Relaxed structures from a DFT study of the reaction Si-O + H2 → Si-H + H-O of one molecule with one Si-O bond in amorphous Al2SiO5

They can include metastable forms, forms that only their symmetry keeps from distorting, and reference structures, such as a clean host or a free molecule. Many lattices were held, and may come from another functional. Learned potentials proposed many of the starting structures, and made any amorphous part.

A cell of the film with the gas or its products, at a minimum along the reaction's path (28 Al, 2 H, 70 O and 14 Si atoms), relaxed in r2SCAN+rVV10:
114
Lattice="10.8393 -0.0528 -0.0692 -0.0423 11.0346 0.3796 -0.0398 0.3741 11.6081" pbc="T T T"
Al 4.501 9.607 0.373
O 4.188 0.291 0.529
O 2.95 8.885 0.542
Si 4.388 4.276 0.625
O 5.696 5.21 0.725
O 6.965 7.5 0.708
O 7.427 0.537 0.822
O 0.255 8.76 0.823
Al 9.786 9.855 0.838
O 10.234 0.466 0.936
Si 0.437 4.011 1.485
Si 1.688 8.948 1.543
O 0.22 5.536 1.793
O 10.061 2.979 1.853
O 5.43 9.462 1.879
O 6.982 2.884 1.987
Al 6.963 8.646 1.958
O 1.74 3.294 2.069
O 8.63 9.266 2.062
Si 7.217 1.327 2.155
Si 10.122 1.405 2.192
O 4.35 3.84 2.235
O 1.531 10.28 2.428
O 2.032 7.735 2.724
Al 4.461 10.92 2.701
O 3.248 1.205 2.994
O 8.659 1.18 3.015
Al 5.986 3.814 2.999
O 6.054 0.585 3.052
Al 3.077 2.943 3.105
Al 0.655 6.577 3.123
Al 1.832 0.174 3.461
O 0.16 1.035 3.59
O 7.283 7.856 3.591
O 10.255 7.461 3.714
Al 8.996 8.556 3.685
O 6.559 5.231 3.758
O 3.659 9.785 3.844
O 4.799 7.104 3.969
Al 3.338 8.021 3.987
O 5.484 2.71 4.311
O 1.535 5.588 4.25
Si 6.314 6.732 4.311
Al 9.31 0.574 4.638
O 3.095 3.572 4.831
O 8.969 9.864 4.831
Al 5.973 0.939 4.892
H 5.782 4.735 5.136
O 7.755 1.153 5.529
Si 2.007 4.724 5.482
O 1.978 10.786 5.541
O 5.467 10.269 5.623
O 4.158 1.301 5.716
O 2.986 8.252 5.726
Al 3.629 10.013 5.726
Si 4.624 2.93 5.804
O 6.806 6.596 5.891
O 5.368 4.491 6.002
O 0.881 4.079 6.446
H 5.927 2.291 6.486
O 2.891 5.658 6.517
O 10.242 11.16 6.464
Al 9.129 9.696 6.684
O 9.32 7.909 6.791
Al 1.041 10.718 7.028
Al 7.533 7.697 7.117
O 7.453 9.473 7.074
Al 2.206 7.524 7.196
Al 7.534 1.807 7.268
O 3.846 3.061 7.34
Al 6.649 5.004 7.277
Al 5.737 9.849 7.334
Al 3.641 1.018 7.448
O 7.527 3.539 7.509
O 1.108 9.008 7.548
O 3.911 10.261 7.55
O 1.869 0.972 7.67
O 6.213 0.379 7.829
O 0.704 6.576 7.79
Al 3.594 4.746 7.867
O 5.756 8.09 7.875
Al 0.64 4.814 8.031
Al 10.526 7.991 8.135
O 7.705 6.232 8.188
O 5.15 5.507 8.315
O 8.729 1.103 8.395
O 9.724 9.719 8.477
O 3.313 7.326 8.56
Si 4.858 7.111 8.802
O 0.218 3.115 8.969
O 2.229 4.683 8.993
O 4.156 1.11 9.249
Al 1.234 1.655 9.166
O 9.74 4.938 9.266
Si 5.677 0.436 9.366
Si 8.692 6.203 9.505
Si 9.558 10.969 9.464
O 9.638 7.453 9.577
O 0.2 0.431 9.713
O 6.507 1.581 10.071
Si 10.109 3.599 10.128
O 5.387 7.166 10.318
O 2.242 2.37 10.468
O 5.418 10.083 10.519
Al 2.148 4.167 10.66
O 8.993 2.747 10.779
O 7.74 5.905 10.766
Al 8.006 1.325 10.876
Al 3.882 1.85 10.89
O 8.778 10.716 10.934
O 4.56 3.377 11.277
O 0.42 4.186 11.35
Si 6.456 6.666 11.428
O 2.96 5.27 11.723

A cell of the film after the reaction (28 Al, 2 H, 70 O and 14 Si atoms), relaxed in r2SCAN+rVV10:
114
Lattice="10.8393 -0.0528 -0.0692 -0.0423 11.0346 0.3796 -0.0398 0.3741 11.6081" pbc="T T T"
O 2.919 5.03 0.208
Al 4.523 9.605 0.352
O 4.206 0.292 0.531
O 2.969 8.89 0.534
O 5.68 5.17 0.628
Si 4.301 4.371 0.682
O 6.951 7.464 0.73
O 7.437 0.54 0.807
O 0.272 8.767 0.837
Al 9.787 9.848 0.83
O 10.24 0.453 0.941
Si 0.474 4.005 1.485
Si 1.713 8.941 1.547
O 10.087 2.979 1.845
O 0.243 5.52 1.826
O 5.437 9.446 1.861
O 6.924 2.871 1.967
Al 6.966 8.626 1.964
Si 7.203 1.327 2.14
O 1.773 3.27 2.075
O 8.629 9.253 2.05
Si 10.118 1.408 2.183
O 4.362 3.892 2.271
O 1.58 10.278 2.43
O 2.059 7.722 2.727
Al 4.463 10.882 2.7
O 6.054 0.562 3.038
O 3.269 1.185 3.009
O 8.649 1.2 3.006
Al 6.024 3.841 3.048
Al 3.112 2.93 3.118
Al 0.666 6.581 3.14
Al 1.816 0.193 3.456
O 0.154 1.036 3.583
O 6.747 5.286 3.556
O 7.262 7.894 3.623
O 10.266 7.484 3.711
Al 8.99 8.562 3.684
O 3.711 9.723 3.847
Al 3.375 7.967 4
O 4.806 6.973 4.057
O 5.489 2.711 4.311
O 1.546 5.614 4.295
Si 6.373 6.656 4.279
Al 9.284 0.589 4.631
O 3.079 3.556 4.842
O 8.955 9.881 4.824
Al 5.951 0.92 4.86
O 7.719 1.165 5.524
Si 2 4.713 5.508
O 1.996 10.78 5.525
O 5.473 10.252 5.62
O 4.216 1.303 5.722
H 4.665 5.306 5.739
O 2.996 8.226 5.736
Al 3.639 9.983 5.718
Si 4.633 2.95 5.803
O 6.86 6.543 5.876
O 5.281 4.572 5.951
O 10.238 11.177 6.448
H 5.91 2.45 6.524
O 0.886 4.097 6.491
O 2.95 5.613 6.527
Al 9.129 9.706 6.671
O 9.33 7.919 6.766
Al 1.041 10.731 7.006
Al 7.545 7.701 7.101
O 7.459 9.482 7.088
Al 6.676 5.046 7.169
Al 2.213 7.557 7.225
Al 7.537 1.84 7.251
O 3.808 3.029 7.346
Al 5.742 9.863 7.334
Al 3.646 1.026 7.441
O 7.549 3.581 7.42
O 1.106 9.026 7.54
O 3.914 10.263 7.545
O 1.868 0.972 7.646
O 6.195 0.431 7.811
O 0.735 6.587 7.803
O 5.754 8.078 7.814
Al 3.606 4.696 7.92
Al 0.658 4.824 8.088
Al 10.527 8 8.122
O 7.723 6.239 8.174
O 5.165 5.509 8.293
O 8.711 1.113 8.387
O 9.711 9.724 8.456
O 3.328 7.343 8.57
Si 4.877 7.111 8.777
O 0.208 3.118 8.953
Al 1.201 1.649 9.132
O 2.259 4.668 9.055
O 4.149 1.124 9.258
O 9.783 4.957 9.29
Si 5.684 0.486 9.363
Si 9.539 10.968 9.447
Si 8.707 6.207 9.492
O 9.641 7.469 9.561
O 0.186 0.413 9.681
O 6.511 1.64 10.067
Si 10.156 3.608 10.15
O 5.433 7.207 10.28
O 2.162 2.302 10.468
O 5.45 10.123 10.505
Al 2.279 4.124 10.737
O 9.022 2.757 10.781
O 7.76 5.907 10.755
Al 8.017 1.347 10.866
Al 3.793 1.814 10.897
O 8.771 10.722 10.924
O 4.213 3.466 11.257
O 0.475 4.172 11.362
Si 6.467 6.657 11.402

A cell of the film with the gas or its products, at a minimum along the reaction's path (28 Al, 2 H, 70 O and 14 Si atoms), relaxed in r2SCAN+rVV10:
114
Lattice="10.8393 -0.0528 -0.0692 -0.0423 11.0346 0.3796 -0.0398 0.3741 11.6081" pbc="T T T"
O 5.683 5.338 0.342
Al 4.486 9.603 0.391
O 4.193 0.269 0.511
Si 4.487 4.292 0.51
O 2.938 8.883 0.567
O 0.232 8.773 0.849
O 7.465 0.668 0.874
Al 9.773 9.873 0.917
O 10.224 0.497 0.974
O 7.266 7.234 1.078
Si 0.465 4.056 1.347
O 0.234 5.6 1.555
Si 1.666 8.947 1.563
O 10.104 3.037 1.797
O 5.505 9.443 1.83
O 1.79 3.317 1.874
O 6.983 3.021 2.087
Al 6.998 8.579 2.088
O 8.619 9.315 2.147
Si 7.244 1.471 2.192
Si 10.142 1.481 2.202
O 4.404 4.031 2.187
O 1.513 10.272 2.464
O 2.01 7.687 2.696
Al 4.522 10.962 2.677
Al 3.106 3.025 2.944
O 3.306 1.268 2.958
Al 0.566 6.542 2.991
O 6.061 0.707 3.057
O 8.686 1.301 3.068
Al 5.987 3.958 3.114
Al 1.854 0.266 3.42
O 0.208 1.124 3.582
O 6.738 5.368 3.64
O 10.261 7.48 3.684
O 7.263 7.959 3.784
Al 8.997 8.576 3.767
O 3.697 9.796 3.755
O 4.803 7.092 3.944
Al 3.366 8.032 3.871
O 1.194 5.26 3.985
O 5.422 2.895 4.408
Si 6.309 6.713 4.371
Al 9.303 0.64 4.674
O 2.934 3.485 4.732
Al 5.969 1.042 4.878
O 8.99 9.937 4.85
Si 1.699 4.586 5.314
O 2.065 10.937 5.516
O 7.698 1.202 5.58
O 2.881 8.291 5.559
O 5.394 10.373 5.561
Al 3.601 9.975 5.662
Si 4.366 3.203 5.783
O 6.695 6.562 5.97
O 10.277 0.165 6.108
O 4.714 1.587 6.1
O 4.978 4.656 6.236
O 2.549 5.652 6.194
O 0.618 3.969 6.333
Al 9.076 9.711 6.689
O 9.224 7.921 6.759
Al 2.016 7.432 6.885
O 7.381 9.456 7.01
Al 1.054 10.732 6.976
Al 7.449 7.669 7.162
O 3.468 3.137 7.272
Al 6.435 4.992 7.292
Al 5.686 9.886 7.272
Al 7.551 1.713 7.358
O 7.101 3.374 7.423
O 1.034 8.987 7.389
Al 3.632 1.138 7.478
O 3.878 10.35 7.474
Al 3.537 5.029 7.629
O 0.558 6.553 7.589
O 1.871 0.915 7.678
O 6.281 0.336 7.852
Al 0.545 4.791 7.904
O 5.636 8.161 7.902
O 3.278 7.018 8.022
Al 10.474 7.963 8.05
O 7.685 6.134 8.174
O 8.797 1.103 8.436
O 9.679 9.699 8.484
O 5.122 5.562 8.551
O 2.118 4.774 8.822
Si 4.681 7.177 8.81
O 0.23 3.014 8.922
O 9.765 4.848 9.066
O 4.212 1.109 9.248
Al 1.262 1.611 9.168
Si 5.709 0.4 9.37
Si 8.734 6.116 9.439
O 9.675 7.374 9.508
Si 9.596 10.936 9.506
O 0.251 0.366 9.745
Si 10.129 3.565 10.036
O 6.557 1.507 10.091
H 4.236 7.565 10.147
O 6.555 7.569 10.192
H 6.31 8.507 10.344
O 2.325 2.42 10.383
Al 2.124 4.219 10.459
O 5.423 10.03 10.522
O 9.01 2.759 10.738
Al 8.052 1.338 10.916
Al 3.932 1.878 10.893
O 8.059 5.691 10.856
O 8.797 10.713 10.979
O 0.427 4.202 11.224
O 4.757 3.261 11.429
O 3.057 5.194 11.52
Si 6.885 6.628 11.504

A cell of the film after the reaction (28 Al, 2 H, 70 O and 14 Si atoms), relaxed in r2SCAN+rVV10:
114
Lattice="10.8393 -0.0528 -0.0692 -0.0423 11.0346 0.3796 -0.0398 0.3741 11.6081" pbc="T T T"
O 5.676 5.354 0.209
Al 4.476 9.594 0.361
O 4.205 0.265 0.497
Si 4.495 4.315 0.47
O 2.913 8.904 0.503
O 7.462 0.659 0.848
O 0.209 8.784 0.862
Al 9.725 9.856 0.916
O 10.199 0.469 0.975
O 7.228 7.087 1.251
Si 0.458 4.054 1.356
Si 1.663 8.983 1.526
O 0.22 5.587 1.62
O 10.105 3.016 1.782
O 5.482 9.401 1.808
O 1.788 3.341 1.903
O 6.984 3.004 2.064
Al 6.957 8.525 2.123
O 8.572 9.283 2.145
Si 7.24 1.453 2.17
Si 10.135 1.462 2.194
O 4.432 4.053 2.152
O 1.556 10.325 2.406
O 2.015 7.735 2.663
Al 4.511 10.949 2.658
O 3.318 1.281 2.948
Al 3.137 3.043 2.926
O 6.067 0.667 3.032
Al 0.589 6.593 2.999
O 8.676 1.289 3.059
Al 6.001 3.945 3.098
Al 1.859 0.281 3.4
O 0.206 1.113 3.569
O 6.735 5.33 3.707
O 10.262 7.502 3.691
O 3.696 9.791 3.748
O 7.243 7.947 3.836
Al 8.973 8.566 3.776
O 4.794 7.067 3.948
Al 3.361 8.024 3.862
O 1.359 5.445 4.051
O 5.412 2.844 4.351
Si 6.293 6.69 4.403
Al 9.272 0.632 4.671
O 2.966 3.525 4.719
Al 5.971 0.984 4.851
O 8.966 9.929 4.856
Si 1.8 4.678 5.348
O 2.063 10.939 5.497
O 7.677 1.198 5.571
O 2.882 8.277 5.553
O 5.399 10.321 5.554
Si 4.38 3.133 5.724
Al 3.594 9.961 5.651
O 4.693 1.526 6.043
O 6.657 6.541 6.012
O 10.244 0.183 6.103
O 5.008 4.54 6.237
O 0.695 4.028 6.317
O 2.671 5.676 6.318
Al 9.061 9.695 6.692
O 9.179 7.897 6.77
Al 2.018 7.479 6.925
Al 1.022 10.744 6.94
O 7.368 9.456 7.04
O 3.457 3.035 7.242
Al 7.412 7.667 7.214
Al 6.434 5 7.271
O 0.956 9.005 7.31
Al 5.672 9.875 7.28
Al 7.538 1.717 7.353
O 7.116 3.385 7.442
Al 3.617 1.093 7.455
O 3.87 10.334 7.459
Al 3.568 4.811 7.636
O 0.559 6.556 7.565
O 1.851 0.892 7.67
O 6.254 0.354 7.834
Al 0.562 4.809 7.905
O 5.631 8.152 7.936
Al 10.458 7.953 8.03
O 7.641 6.126 8.225
O 3.102 7.416 8.258
O 8.775 1.096 8.438
O 4.992 5.622 8.437
O 9.665 9.693 8.48
O 2.158 4.769 8.821
Si 4.571 7.228 8.795
O 0.245 3.036 8.913
O 9.763 4.855 9.057
O 4.191 1.104 9.236
Al 1.251 1.605 9.158
Si 5.695 0.412 9.357
Si 8.732 6.125 9.46
O 9.705 7.36 9.502
Si 9.58 10.927 9.501
O 0.227 0.378 9.743
Si 10.128 3.576 10.027
O 6.541 1.523 10.076
H 4.505 7.45 10.232
O 6.845 7.708 10.298
O 2.308 2.416 10.383
H 6.432 8.589 10.388
Al 2.12 4.217 10.468
O 5.419 10.038 10.5
O 9.022 2.749 10.724
Al 8.044 1.338 10.887
Al 3.918 1.872 10.884
O 8.104 5.682 10.894
O 8.774 10.701 10.968
O 0.423 4.218 11.227
O 4.732 3.275 11.39
O 3.038 5.205 11.529
Si 6.938 6.644 11.536

A cell of the film with the gas or its products, at a minimum along the reaction's path (28 Al, 2 H, 70 O and 14 Si atoms), relaxed in r2SCAN+rVV10:
114
Lattice="10.8917 -0.079 0.1171 -0.082 11.3773 -0.0126 0.1169 -0.006 10.499" pbc="T T T"
Al 3.316 8.31 0.083
Si 7.966 9.821 0.194
Al 9.368 3.251 0.299
O 0.697 11.319 0.398
O 1.888 6.295 0.511
O 6.253 6.283 0.502
O 1.757 8.862 0.635
Al 0.337 7.664 0.667
O 8.293 8.264 0.717
O 10.786 2.502 0.94
O 5.277 0.779 0.968
Al 3.826 2.05 1.079
O 4.074 7.486 1.435
Si 0.907 10.108 1.374
O 7.202 10.612 1.427
O 2.122 2.103 1.547
O 8.68 4.146 1.607
O 10.449 9.071 1.574
Si 6.58 0.624 1.947
Al 2.934 6.127 1.91
H 9.822 0.317 1.988
O 7.428 1.987 1.963
Si 0.845 2.901 2.124
O 4.355 5.121 2.104
Al 5.55 6.591 2.121
O 10.362 6.68 2.093
Al 9.055 7.953 2.319
O 1.201 4.467 2.381
H 9.621 -0.062 2.598
Si 7.759 3.458 2.74
O 1.692 10.331 2.746
O 4.335 2.382 2.807
O 7.069 7.407 2.811
O 6.44 4.342 3.053
Al 0.505 5.881 3.138
O 0.171 2.238 3.393
O 2.136 6.698 3.367
O 6.114 0.377 3.503
Al 4.76 3.984 3.548
O 9.126 8.645 3.892
O 5.019 6.897 4.027
O 8.506 3.129 4.123
Al 4.565 1.306 4.226
Si 6.413 7.711 4.284
Al 2.233 10.074 4.343
Al 9.647 1.886 4.409
O 6.034 9.306 4.517
O 8.672 0.417 4.683
Al 7.098 10.832 4.736
O 3.67 11.152 4.655
O 3.521 4.827 4.769
O 10.712 5.75 4.805
Al 3.276 6.739 4.889
O 2.478 2.151 5.068
O 5.205 2.774 5.081
O 3.245 8.726 5.113
Si 8.796 8.358 5.433
O 0.841 10.291 5.38
O 7.474 7.358 5.463
Al 4.655 9.95 5.581
O 10.588 1.371 5.892
Al 2.851 3.673 5.917
O 6.021 -0.034 6.021
Si 0.143 6.615 6.042
O 8.273 9.802 5.992
Si 1.275 1.761 6.117
O 1.738 6.965 6.164
O 10.054 7.841 6.281
Al 9.372 11.248 6.255
Al 5.544 3.481 6.642
O 4.102 6.772 6.672
O 1.253 3.291 6.805
O 6.085 5.098 6.885
Si 1.024 10.518 6.992
O 1.871 0.603 7.079
Al 2.987 8.191 7.146
O 4.533 9.298 7.214
O 3.903 3.455 7.335
O 10.566 5.583 7.374
Al 6.682 0.622 7.492
O 8.42 0.639 7.524
O 10.398 10.713 7.642
O 6.494 2.392 7.723
O 8.548 4.006 7.714
Si 5.217 6.173 7.704
O 1.844 9.386 7.696
Si 9.404 5.234 8.415
O 5.975 7.412 8.471
Al 0.759 3.473 8.562
O 1.975 5.086 8.56
Al 5.594 9.268 8.62
Si 7.647 3.102 8.71
O 5.763 11.185 8.734
Al 9.654 0.601 8.895
O 0.163 1.744 8.876
Al 3.443 3.925 9.033
O 4.621 5.346 9.037
O 8.517 6.386 9.012
O 2.982 7.509 8.99
Si 1.761 6.45 9.36
O 10.265 4.306 9.524
O 0.33 7.171 9.481
O 7.131 9.139 9.527
O 8.585 2.114 9.636
O 2.097 2.967 9.551
O 6.985 3.999 9.821
Al 7.338 7.302 9.864
O 4.493 9.544 10.043
Al 4.6 11.299 10.041
O 9.117 10.803 10.066
O 3.3 0.883 10.212
Al 1.497 1.464 10.317
O 4.435 3.414 10.524
Al 5.596 4.755 10.472

A cell of the film with the gas or its products, at a minimum along the reaction's path (28 Al, 2 H, 70 O and 14 Si atoms), relaxed in r2SCAN+rVV10:
114
Lattice="10.8917 -0.079 0.1171 -0.082 11.3773 -0.0126 0.1169 -0.006 10.499" pbc="T T T"
Al 3.272 8.225 0.039
Si 7.976 9.79 0.122
Al 9.421 3.208 0.183
O 1.903 6.189 0.431
O 6.249 6.231 0.445
O 0.635 11.308 0.401
O 1.684 8.791 0.53
Al 0.241 7.647 0.555
O 8.275 8.223 0.643
O 5.251 0.72 0.923
O 10.801 2.46 0.88
Al 3.796 2.014 1.074
Si 0.874 10.056 1.309
O 7.286 10.667 1.342
O 8.688 4.155 1.425
O 4.083 7.439 1.387
O 10.396 9.056 1.515
O 2.094 2.098 1.586
O 7.349 2.042 1.849
Al 2.928 6.127 1.848
Si 6.572 0.63 1.878
O 4.282 5.06 2.03
O 10.327 6.657 2
Si 0.776 2.862 2.124
Al 5.601 6.441 2.1
Al 9.008 7.917 2.278
O 1.095 4.422 2.396
Si 7.705 3.538 2.536
O 1.734 10.239 2.638
O 4.377 2.364 2.762
O 6.407 4.5 2.787
O 7.111 7.368 2.759
Al 0.47 5.893 3.07
O 2.118 6.671 3.304
O 6.133 0.371 3.433
O 10.899 2.124 3.47
Al 4.785 3.974 3.47
O 9.149 8.616 3.846
O 8.357 3.269 3.968
O 5.063 6.825 3.966
Al 4.558 1.333 4.243
Si 6.433 7.683 4.223
Al 2.294 9.963 4.218
Al 9.44 2.018 4.351
O 6.027 9.274 4.434
O 8.663 0.41 4.533
O 3.693 11.079 4.536
Al 7.076 10.81 4.633
O 3.535 4.821 4.702
O 10.634 5.845 4.716
Al 3.285 6.719 4.821
H 0.734 1.035 5.003
O 5.414 2.862 4.951
O 3.293 8.637 5.009
O 2.989 2.098 5.109
O 0.938 10.113 5.281
O 7.479 7.371 5.425
Si 8.796 8.386 5.389
Al 4.646 9.893 5.508
O 5.982 -0.045 5.938
Si 1.675 1.563 5.946
Al 2.948 3.709 5.906
O 8.233 9.839 5.894
Si 0.104 6.643 5.978
O 9.786 1.917 6.104
O 1.711 6.938 6.104
Al 9.266 0.011 6.227
O 10.022 7.869 6.292
H 9.373 2.619 6.646
O 1.381 3.089 6.642
Al 5.639 3.504 6.554
O 4.075 6.717 6.634
O 6.131 5.121 6.87
Si 1.033 10.439 6.861
O 2.052 0.437 7.037
Al 2.93 8.129 7.118
O 10.521 5.524 7.246
O 4.475 9.258 7.155
O 4.002 3.456 7.29
O 10.416 10.856 7.391
Al 6.558 0.569 7.464
O 8.268 0.461 7.623
O 6.497 2.351 7.652
O 8.538 3.922 7.663
Si 5.197 6.149 7.676
O 1.721 9.277 7.669
Si 9.407 5.186 8.342
Al 0.8 3.351 8.414
O 1.97 5.002 8.437
O 5.941 7.397 8.439
Al 5.526 9.238 8.586
Si 7.617 3.036 8.683
O 5.613 11.152 8.684
Al 9.651 0.532 8.838
O 0.157 1.68 8.822
O 2.944 7.435 8.93
Al 3.463 3.864 8.985
O 4.6 5.317 9.009
O 8.489 6.309 8.957
Si 1.747 6.344 9.296
O 10.307 4.227 9.389
O 0.299 7.043 9.404
O 2.11 2.89 9.463
O 7.076 9.134 9.492
O 8.588 2.063 9.586
O 6.941 3.943 9.761
Al 7.315 7.268 9.809
O 9.2 10.656 9.944
O 4.418 9.484 10.003
Al 4.515 11.235 10.041
O 3.232 0.829 10.261
Al 1.458 1.442 10.318
Al 5.567 4.71 10.439
O 4.423 3.348 10.478

A cell of the film after the reaction (28 Al, 2 H, 70 O and 14 Si atoms), relaxed in r2SCAN+rVV10:
114
Lattice="10.8917 -0.079 0.1171 -0.082 11.3773 -0.0126 0.1169 -0.006 10.499" pbc="T T T"
Al 3.281 8.239 0.038
Si 7.973 9.796 0.128
Al 9.422 3.208 0.176
O 1.909 6.156 0.445
O 6.258 6.229 0.446
O 0.655 11.29 0.369
Al 0.236 7.646 0.568
O 8.274 8.229 0.649
O 1.69 8.774 0.551
O 5.25 0.729 0.923
O 10.795 2.437 0.861
Al 3.792 2.022 1.074
Si 0.877 10.055 1.305
O 7.28 10.669 1.348
O 8.687 4.154 1.415
O 4.101 7.453 1.381
O 10.396 9.06 1.516
O 2.088 2.089 1.579
Al 2.952 6.157 1.847
Si 6.567 0.634 1.882
O 7.345 2.045 1.858
O 4.286 5.069 2.038
O 10.323 6.658 2.008
Si 0.751 2.815 2.123
Al 5.623 6.425 2.108
Al 9.007 7.921 2.286
O 1.02 4.368 2.441
Si 7.711 3.543 2.535
O 1.728 10.253 2.636
O 4.372 2.372 2.764
O 6.416 4.509 2.793
O 7.116 7.368 2.766
Al 0.462 5.876 3.073
O 2.115 6.651 3.3
O 6.122 0.372 3.434
O 10.874 2.001 3.426
Al 4.786 3.979 3.474
O 9.146 8.623 3.853
O 8.382 3.274 3.959
O 5.064 6.823 3.969
Al 4.558 1.337 4.244
Si 6.432 7.683 4.228
Al 2.285 9.973 4.217
Al 9.432 1.99 4.335
O 6.019 9.272 4.437
O 8.643 0.398 4.536
O 3.685 11.084 4.538
Al 7.062 10.806 4.636
O 3.538 4.825 4.708
O 10.628 5.862 4.719
Al 3.28 6.721 4.823
O 5.423 2.869 4.947
H 0.756 1.042 4.991
O 3.287 8.641 5
O 3.003 2.102 5.122
O 0.93 10.115 5.283
O 7.478 7.37 5.429
Si 8.793 8.388 5.395
Al 4.634 9.894 5.508
O 5.972 -0.043 5.938
Al 2.951 3.715 5.912
O 8.222 9.834 5.905
Si 1.683 1.564 5.95
Si 0.104 6.652 5.98
O 9.795 1.901 6.086
O 1.713 6.944 6.102
Al 9.262 0.004 6.227
O 10.021 7.876 6.3
H 9.391 2.607 6.629
O 1.384 3.092 6.642
Al 5.641 3.513 6.551
O 4.074 6.722 6.638
O 6.134 5.129 6.868
Si 1.028 10.438 6.864
O 2.049 0.435 7.041
Al 2.927 8.128 7.127
O 4.469 9.261 7.156
O 4.008 3.462 7.294
O 10.529 5.533 7.252
O 10.41 10.849 7.395
Al 6.559 0.575 7.457
O 8.268 0.468 7.619
O 6.503 2.357 7.641
O 8.547 3.928 7.656
Si 5.2 6.156 7.676
O 1.716 9.275 7.671
Si 9.411 5.192 8.342
Al 0.801 3.356 8.41
O 1.974 5.007 8.437
O 5.943 7.403 8.44
Al 5.528 9.246 8.583
Si 7.624 3.04 8.672
O 5.62 11.159 8.68
Al 9.65 0.535 8.836
O 0.158 1.683 8.806
O 2.944 7.436 8.943
Al 3.464 3.87 8.987
O 4.603 5.324 9.008
O 8.493 6.315 8.957
Si 1.752 6.338 9.314
O 10.309 4.23 9.388
O 0.304 7.037 9.421
O 2.11 2.895 9.46
O 7.076 9.139 9.495
O 8.588 2.066 9.579
O 6.944 3.946 9.749
Al 7.317 7.273 9.811
O 4.418 9.5 9.997
O 9.193 10.668 9.952
Al 4.521 11.249 10.034
O 3.241 0.843 10.247
Al 1.462 1.44 10.304
Al 5.573 4.713 10.429
O 4.424 3.359 10.481
